Simulation summary

## a-InGaZnO₄ (cooling rate 3 K/ps), O atom (neighbours Ga at 1.85 Å (which has 3 O), Ga at 1.89 Å (5 O), Zn at 1.94 Å (5 O); 3.2 Å from the defect) at an O vacancy holding one H (charge 0; as H on metal; the missing O was bonded to 1 In, 1 Ga and 2 Zn; nearest metals Ga at 1.8 Å, Zn at 2.1 Å, In at 2.4 Å, Zn at 2.5 Å and Ga at 3.5 Å)
DFT (r2SCAN) results
remark: not checked against measurements; a learned potential made the glass; it may ionize in a larger cell; this form is never the stable one in HSE06
oxygen-17 isotropic hyperfine coupling (HFC): -54.6 MHz
smallest-magnitude principal value of the ¹⁷O hyperfine tensor: -42.7 MHz
¹⁷O HFC tensor principal value of intermediate magnitude: -43.0 MHz
oxygen-17 principal hyperfine parameter A of largest magnitude: -78.0 MHz